Computed values

beta-gallium sesquioxide, nitrogen atom occupying an oxygen lattice site complexed with a fluorine atom occupying an oxygen lattice site, most stable geometry for each charge state; DFT (r2SCAN) (remark: not checked against measurements); relaxation volume of the defect with charge 0 4.2 Å^3; slope of the defect formation energy versus biaxial strain in the (001) plane (tensile positive) for charge state 0 -75 meV/%; dE_f/dε (uniaxial stress ∥ [100], tensile ε > 0, q = 0) -23 meV/%
amorphous InGaZnO4 of low density (5.24 g/cm³), In atom (neighbours O at 2.08, 2.09, 2.10 and 2.33 Å; nearest metal Zn at 3.01 Å; 1.84 Å from the defect) with the most spin in its sphere at an O vacancy (charge +1; the missing O was bonded to 2 In and 2 Zn; nearest metals In at 1.8 Å, In at 2.1 Å, Zn at 2.2 Å, Zn at 2.3 Å and Ga at 3.4 Å); HSE06 on r2SCAN geometries (remark: a learned potential made the glass; this form is never the stable one in HSE06); s contribution to the local spin moment in the PAW sphere 0.123 electrons; spin-up minus spin-down p occupancy of the atom's PAW sphere 0.099 electrons; d-orbital spin population in the atom's PAW sphere 0.005 electrons
wurtzite InN [P63mc], P on In's site, with chemical potentials relative to the elements of -1.29 eV for P and 0 eV for In; r2SCAN with HSE06 band edges + a hydrogenic model with r2SCAN's band mass (remark: an unsure finite-size correction; not checked against measurements); formation energy at the VBM for charge state +1 -1.51 eV; formation energy at the VBM for charge state 0 -0.84 eV
monoclinic HfO2 [P21/c], N on O's site next to N on O's site, charge +2, at a 3-fold site of O, C1 symmetry, atom: one of the defect's two N, with 1 N and 3 Hf as neighbours; DFT (r2SCAN) (remark: the ground state's spin is unsure); largest principal self-force constant with all other atoms frozen 55.0 eV/Å²; second-largest eigenvalue of the single-atom Hessian (all other atoms frozen) 13.1 eV/Å²; smallest eigenvalue of the on-site force-constant matrix with all other atoms held fixed 9.01 eV/Å²
hydroxylated α-cristobalite SiO2(101) with 4.9 single silanols per nm², reaction O-Hf(C5H5)2Cl* + H2O → O-Hf(C5H5)2(OH)* + HCl (co-reactant's ligand exchange; following O-H* + HfCp2Cl2 → O-Hf(C5H5)2Cl* + HCl; the grafted Hf is bonded to one O of the surface), 1.63 nm² slab cell; ωB97M-V//r2SCAN+rVV10 (remark: not checked against measurements); adsorption energy before reaction, E(adsorbed) − E(separated) -0.64 eV; net reaction energy including product desorption, from separated reactants to separated products 0.57 eV; E_rxn with the gaseous product still adsorbed, relative to the separated reactants 0.45 eV; desorption energy of the gaseous product 0.12 eV
bare Pt(111), one impact of a neutral 4 eV Xe atom, incident at 45° from the normal, on a line that passes 1.08 Å from Pt at the top and 1.87 Å from Pt at the top, slab at 0 K, depths below the host's highest atom, negative above it; r2SCAN molecular dynamics (remark: one trajectory, not a mean); potential energy change at 1.3 fs -0.07 eV; potential energy change at 27.2 fs -0.10 eV; potential energy change at 53.6 fs -0.12 eV; potential energy change at 80.1 fs -0.02 eV; potential energy change at 107.4 fs 0.49 eV; potential energy change at 137.1 fs 1.29 eV
a-Si:H with 10 at.% H (H12Si108 model), one NH3 molecule, at the saddle point for passage through one cell's bottleneck, whose centre lies 1.72 Å from the closest atom of the undistorted glass network, closest approach 1.70 Å between H and H; r2SCAN+rVV10 (remark: a learned potential made the glass; for the intact gas, which may also react with the glass; what the saddle joins is unconfirmed; a lower path may be missing; the top is approximate, as no saddle converged); net molecular charge (Bader) -0.07 e; longest molecular bond length 1.018 Å; maximum displacement d_max of any glass atom 0.77 Å; energy cost of deforming the glass 0.61 eV
Ni(CH3NC(CH2)NCH3) adsorbed on Si-terminated NiSi2(111); rev-vdW-DF2 (remark: some starts fell apart, so it may be short-lived); Bader net charge Q_ads -1.33 e; work-function difference between the surface with and without the adsorbate, one adsorbate per 1.15 nm² -0.65 eV; wavenumber of the stiffest harmonic adsorbate mode 3047 1/cm
amorphous In-Ga-Zn oxide (In:Ga:Zn = 2:2:1), Ga atom (neighbours O at 1.88, 1.89, 1.95, 2.01 and 2.08 Å; nearest metal Zn at 2.80 Å), defect-free, quenched sample 6; LAK ΔSCF on r2SCAN geometries (remark: not checked against measurements; a learned potential made the glass); Ga 2p core-level shift (CLS) from the mean Ga binding energy in the pristine film -0.10 eV
gaseous WF(NH2), name: amidofluorotungsten; B2GP-PLYP-D3(BJ)//ωB97X-D3(BJ) (remark: the singlet is spin-contaminated, so the true gap is probably about twice this; a ground state's spin is unsure); triplet-to-singlet electronic energy change 0.28 eV
CaCdPb [P-62m], r2SCAN structure; HSE06 + Boltzmann transport with a constant mean free path (remark: the same calculation in r2SCAN missed its lab check); apparent charge-carrier density from the modulus of the mean Hall constant at 295 K 0.319 ×10²² cm⁻³; Hall mobility per nanometre of carrier mean free path (T = 295 K) 3.14 cm²/(V s)
Hf(NEtMe)4 adsorbed on bare AlN(10-10), adsorbed as the whole molecule, 0.59 per square nanometre; r2SCAN+rVV10 (remark: partly dissociated, with a bond stretched by over 18%; at best metastable, as a reacted form is lower in r2SCAN+rVV10); energy cost of deforming the surface to its adsorbed geometry 1.88 eV; adsorbate strain energy (distortion/interaction analysis) 5.76 eV; interaction energy of the strained adsorbate and surface in the distortion/interaction analysis -13.04 eV; change in nonlocal dispersion energy on adsorption -1.28 eV